First-principles data

Be<sub>2</sub>Zn<sub>3</sub>S<sub>5</sub> (space group R3m, No. 160); DFT-r2SCAN; effective mass of electrons: 0.42 m_e
C<sub>36</sub>H<sub>30</sub>Te<sub>6</sub> (space group P-1, No. 2); DFT-PBEsol; computed energy band gap: 1.03 eV